Simulation summary

## calcium copper phosphide CaCuP [P6_3/mmc], neutral calcium-site vacancy, 24-atom supercell, elemental reference states
PET-MAD-S 1.6 (machine-learned potential) results
E_f: 3.79 eV